Computed values

We ran HSE06 hybrid DFT on the (110) face of Ti2Nb2CN3 (P4mm) (thickness t = 6.5 Å) (remark: doubtful: it includes the strain energy of another functional's geometry) and found that its surface energy is 1.35 J/m^2.

When the (110) surface of Cs2RbGaF6 (Fm-3m) (9.7 Å film) is calculated with r2SCAN meta-GGA, the surface energy is 0.38 J/m^2.

We ran PET-MAD-S 1.6 (machine-learned potential) on the (10-10) face of Sr2Mg6Sn3 (P-62m) (thickness t = 14.9 Å) and found that its surface energy is 0.63 J/m^2.

We ran HSE12 on the (11-20) face of NiAg2Al5 (R3m) (thickness t = 4.3 Å) (remark: doubtful: it includes the strain energy of another functional's geometry) and found that its surface energy is 0.91 J/m^2.

We ran HSE06 hybrid DFT on the (110) face of SrSc4Zn5 (P4/mmm) (thickness t = 7.2 Å) (remark: doubtful: it includes the strain energy of another functional's geometry) and found that its surface energy is 1.11 J/m^2.

When the (110) surface of Ta2Mo3 (P4/mmm) (4.5 Å film) is calculated with DFT (PBEsol), the surface energy is 3.06 J/m^2.

When the (001) face of MgRuO4 (P21/c) (thickness t = 10.0 Å) is calculated with SevenNet-l3i5 (machine-learned potential), the surface energy is 0.79 J/m^2.

We ran r2SCAN meta-GGA on the (100) face of InGaAl2P4 (I-42m) (thickness t = 13.9 Å) and found that its surface energy is 1.24 J/m^2.

We ran DFT (PBEsol) on the (100) face of HfNb5C4 (C2/m) (thickness t = 13.2 Å) and found that its surface energy is 2.40 J/m^2.

When the (010) face of Hf6CN5 (Cmmm) (thickness t = 13.6 Å) is calculated with PET-MAD-S 1.6 (machine-learned potential), the surface energy is 1.36 J/m^2.

We ran optPBE-vdW on the (100) surface of Pt2PdNi6 (P42/mnm) (11.5 Å film) (remark: doubtful: it includes the strain energy of another functional's geometry) and found that its surface energy is 2.23 J/m^2.

When the (110) face of IrAu8 (I4/mmm) (thickness t = 12.2 Å) is calculated with DFT (PBEsol), the surface energy is 1.22 J/m^2.

When the (110) face of rock-salt LiI (thickness t = 4.2 Å) is calculated with MS-PBEl, the surface energy is 0.06 J/m^2.

We ran r2SCAN+rVV10+SOC on the (10-10) face of HfPdSi (P-62m) (thickness t = 18.9 Å) (remark: doubtful: it includes the strain energy of another functional's geometry) and found that its surface energy is 2.32 J/m^2.

We ran AM05 on the (100) face of LaRhPdSi2 (I-4m2) (thickness t = 8.3 Å) (remark: doubtful: it includes the strain energy of another functional's geometry) and found that its surface energy is 1.56 J/m^2.

When the (100) surface of BaGaAlTe4 (P4/nbm) (4.2 Å film) is calculated with PET-OMat-S (machine-learned potential), the surface energy is 0.17 J/m^2.